Computed values

Calculations on CaGe$_2$Zn$_2$ (I4/mmm) (geometry optimized at the r²SCAN level) with r2SCAN+SOC yield a product ρλ of resistivity and mean free path (constant mean free path, along a) of 22.6 ×10⁻¹⁶ Ω m², a product ρλ of resistivity and mean free path (constant mean free path, along c) of 27.3 ×10⁻¹⁶ Ω m² and a product ρλ of resistivity and mean free path (constant mean free path, from the conductivity's mean over directions) of 24.0 ×10⁻¹⁶ Ω m².

With r2SCAN+SOC, we obtain for PdYZn (Pnma) (r²SCAN meta-GGA geometry, axes labelled c, a, b from longest to shortest) a product ρλ of resistivity and mean free path (constant mean free path, along a) of 16.1 ×10⁻¹⁶ Ω m², a product ρλ of resistivity and mean free path (constant mean free path, along b) of 10.2 ×10⁻¹⁶ Ω m², a product ρλ of resistivity and mean free path (constant mean free path, along c) of 38.8 ×10⁻¹⁶ Ω m² and a product ρλ of resistivity and mean free path (constant mean free path, from the conductivity's mean over directions) of 16.2 ×10⁻¹⁶ Ω m².

With r²SCAN, we obtain for Cu$_4$Se$_3$Tl (P4/mmm) (geometry optimized at the r²SCAN level) a product ρλ of resistivity and mean free path (constant mean free path, along a) of 23.3 ×10⁻¹⁶ Ω m², a product ρλ of resistivity and mean free path (constant mean free path, along c) of 123 ×10⁻¹⁶ Ω m² and a product ρλ of resistivity and mean free path (constant mean free path, from the conductivity's mean over directions) of 31.9 ×10⁻¹⁶ Ω m².

With RPBE, we obtain for NiSi (Pmmn) (with b the longer of the a and b axes) (remark: not checked against measurements) a product ρλ of resistivity and mean free path (constant mean free path, along a) of 13.9 ×10⁻¹⁶ Ω m², a product ρλ of resistivity and mean free path (constant mean free path, along b) of 15.4 ×10⁻¹⁶ Ω m², a product ρλ of resistivity and mean free path (constant mean free path, along c) of 10.7 ×10⁻¹⁶ Ω m² and a product ρλ of resistivity and mean free path (constant mean free path, averaged over directions) of 13.0 ×10⁻¹⁶ Ω m².

With r2SCAN+SOC, we obtain for CaNi$_2$Si$_2$ (I4/mmm) (remark: not checked against measurements) a product ρλ of resistivity and mean free path (constant mean free path, along a) of 8.80 ×10⁻¹⁶ Ω m², a product ρλ of resistivity and mean free path (constant mean free path, along c) of 11.4 ×10⁻¹⁶ Ω m² and a product ρλ of resistivity and mean free path (constant mean free path, averaged over directions) of 9.52 ×10⁻¹⁶ Ω m².

Calculations on Pd$_3$S$_4$Y (Pm-3n) (geometry optimized at the r²SCAN level) with r²SCAN yield a product ρλ of resistivity and mean free path (constant mean free path) of 27.7 ×10⁻¹⁶ Ω m².

With r²SCAN, we obtain for LaPt (Cmcm) (r2SCAN structure, axes a < c < b) a product ρλ of resistivity and mean free path (constant mean free path, along a) of 11.5 ×10⁻¹⁶ Ω m², a product ρλ of resistivity and mean free path (constant mean free path, along b) of 15.1 ×10⁻¹⁶ Ω m², a product ρλ of resistivity and mean free path (constant mean free path, along c) of 8.53 ×10⁻¹⁶ Ω m² and a product ρλ of resistivity and mean free path (constant mean free path, from the conductivity's mean over directions) of 11.1 ×10⁻¹⁶ Ω m².

Calculations on CaCu5-type LaCu5 (P6/mmm) with RPBE (remark: not checked against measurements) yield a product ρλ of resistivity and mean free path (constant mean free path, along a) of 14.5 ×10⁻¹⁶ Ω m², a product ρλ of resistivity and mean free path (constant mean free path, along c) of 6.71 ×10⁻¹⁶ Ω m² and a product ρλ of resistivity and mean free path (constant mean free path, averaged over directions) of 10.5 ×10⁻¹⁶ Ω m².

Calculations on B2 InY (Pm-3m) (geometry optimized at the r²SCAN level) with GGA-PBEsol yield a product ρλ of resistivity and mean free path (constant mean free path) of 21.5 ×10⁻¹⁶ Ω m².

Calculations on YPtSi (Pnma) (r2SCAN structure, axes b < a < c) with LAK yield a product ρλ of resistivity and mean free path (constant mean free path, along a) of 23.4 ×10⁻¹⁶ Ω m², a product ρλ of resistivity and mean free path (constant mean free path, along b) of 10.8 ×10⁻¹⁶ Ω m², a product ρλ of resistivity and mean free path (constant mean free path, along c) of 22.2 ×10⁻¹⁶ Ω m² and a product ρλ of resistivity and mean free path (constant mean free path, from the conductivity's mean over directions) of 16.7 ×10⁻¹⁶ Ω m².

Calculations on Mg3In (R-3m) (r2SCAN structure) with r²SCAN yield a product ρλ of resistivity and mean free path (constant mean free path, along a) of 13.0 ×10⁻¹⁶ Ω m², a product ρλ of resistivity and mean free path (constant mean free path, along c) of 12.6 ×10⁻¹⁶ Ω m² and a product ρλ of resistivity and mean free path (constant mean free path, from the conductivity's mean over directions) of 12.8 ×10⁻¹⁶ Ω m².

Calculations on LuCd2 (P6/mmm) with GGA-PBEsol (remark: not checked against measurements; the phonons aren't converged; the lattice has imaginary phonons at 295 K in one or more functionals) yield a product ρλ of resistivity and mean free path (constant mean free path, along a) of 13.4 ×10⁻¹⁶ Ω m², a product ρλ of resistivity and mean free path (constant mean free path, along c) of 7.29 ×10⁻¹⁶ Ω m² and a product ρλ of resistivity and mean free path (constant mean free path, averaged over directions) of 10.5 ×10⁻¹⁶ Ω m².

With r²SCAN, we obtain for AsCoHf (Pnma) (r²SCAN meta-GGA geometry, axes labelled c, a, b from longest to shortest) (remark: its Fermi surface is small, so slight doping could change this greatly) a product ρλ of resistivity and mean free path (constant mean free path, along a) of 259 ×10⁻¹⁶ Ω m², a product ρλ of resistivity and mean free path (constant mean free path, along b) of 132 ×10⁻¹⁶ Ω m², a product ρλ of resistivity and mean free path (constant mean free path, along c) of 200 ×10⁻¹⁶ Ω m² and a product ρλ of resistivity and mean free path (constant mean free path, from the conductivity's mean over directions) of 183 ×10⁻¹⁶ Ω m².

Calculations on LuNiSn$_4$ (Cmmm) (crystal structure from r2SCAN, cell edges a, c, b in order of increasing length) with LAK yield a product ρλ of resistivity and mean free path (constant mean free path, along a) of 13.7 ×10⁻¹⁶ Ω m², a product ρλ of resistivity and mean free path (constant mean free path, along b) of 47.6 ×10⁻¹⁶ Ω m², a product ρλ of resistivity and mean free path (constant mean free path, along c) of 17.8 ×10⁻¹⁶ Ω m² and a product ρλ of resistivity and mean free path (constant mean free path, from the conductivity's mean over directions) of 20.0 ×10⁻¹⁶ Ω m².

With r²SCAN, we obtain for CaCu$_2$Sn$_2$ (C2/m) (r2SCAN-relaxed structure, b < c < a) a product ρλ of resistivity and mean free path (constant mean free path, from the conductivity's mean over directions) of 15.0 ×10⁻¹⁶ Ω m².

Calculations on CaPt2Ge2 (P4/nmm) with r²SCAN (remark: not checked against measurements; the phonons aren't converged; the lattice has imaginary phonons at 295 K in one or more functionals) yield a product ρλ of resistivity and mean free path (constant mean free path, along a) of 9.53 ×10⁻¹⁶ Ω m², a product ρλ of resistivity and mean free path (constant mean free path, along c) of 85.3 ×10⁻¹⁶ Ω m² and a product ρλ of resistivity and mean free path (constant mean free path, averaged over directions) of 13.5 ×10⁻¹⁶ Ω m².

With HSE, we obtain for CaCd$_2$ (Imma) (crystal structure from r²SCAN, cell edges a, b, c in order of increasing length) a product ρλ of resistivity and mean free path (constant mean free path, along a) of 15.4 ×10⁻¹⁶ Ω m², a product ρλ of resistivity and mean free path (constant mean free path, along b) of 14.0 ×10⁻¹⁶ Ω m², a product ρλ of resistivity and mean free path (constant mean free path, along c) of 14.1 ×10⁻¹⁶ Ω m² and a product ρλ of resistivity and mean free path (constant mean free path, from the conductivity's mean over directions) of 14.5 ×10⁻¹⁶ Ω m².

With r2SCAN+SOC, we obtain for B2 AuY (Pm-3m) (geometry optimized at the r²SCAN level) a product ρλ of resistivity and mean free path (constant mean free path) of 13.3 ×10⁻¹⁶ Ω m².

With HSE, we obtain for NiH (Fm-3m) (r2SCAN structure) a product ρλ of resistivity and mean free path (constant mean free path) of 7.08 ×10⁻¹⁶ Ω m².

With GGA-PBEsol, we obtain for Pd8In2Se (P4/mmm) (r2SCAN structure) a product ρλ of resistivity and mean free path (constant mean free path, along a) of 27.9 ×10⁻¹⁶ Ω m², a product ρλ of resistivity and mean free path (constant mean free path, along c) of 40.9 ×10⁻¹⁶ Ω m² and a product ρλ of resistivity and mean free path (constant mean free path, from the conductivity's mean over directions) of 31.2 ×10⁻¹⁶ Ω m².

Calculations on NbPdSi (Pnma) (r²SCAN meta-GGA geometry, axes labelled c, a, b from longest to shortest) with r2SCAN+SOC yield a product ρλ of resistivity and mean free path (constant mean free path, along a) of 18.9 ×10⁻¹⁶ Ω m², a product ρλ of resistivity and mean free path (constant mean free path, along b) of 21.5 ×10⁻¹⁶ Ω m², a product ρλ of resistivity and mean free path (constant mean free path, along c) of 17.5 ×10⁻¹⁶ Ω m² and a product ρλ of resistivity and mean free path (constant mean free path, from the conductivity's mean over directions) of 19.2 ×10⁻¹⁶ Ω m².

With HSE, we obtain for RuSc$_2$Si$_2$ (C2/m) (r2SCAN-relaxed structure, b < c < a) a product ρλ of resistivity and mean free path (constant mean free path, from the conductivity's mean over directions) of 49.7 ×10⁻¹⁶ Ω m².

With r²SCAN, we obtain for HgSr (Pm-3m) (geometry optimized at the r²SCAN level) a product ρλ of resistivity and mean free path (constant mean free path) of 13.6 ×10⁻¹⁶ Ω m².

With GGA-PBEsol, we obtain for ScAgSn (P-62m) (r2SCAN structure) a product ρλ of resistivity and mean free path (constant mean free path, along a) of 86.5 ×10⁻¹⁶ Ω m², a product ρλ of resistivity and mean free path (constant mean free path, along c) of 38.8 ×10⁻¹⁶ Ω m² and a product ρλ of resistivity and mean free path (constant mean free path, from the conductivity's mean over directions) of 61.4 ×10⁻¹⁶ Ω m².